DFT results

crystal, space group, case, functional, ΔH_sol(Si on C site) [eV], enthalpy of solution of Si substituting for C at the solubility limit [eV], relaxation volume of Si on the C site [Å³]
MgTi3C2N2, "R-3m, #166", Si as a dilute alloying solute, DFT (r2SCAN), 3.78, 4.96, 11.1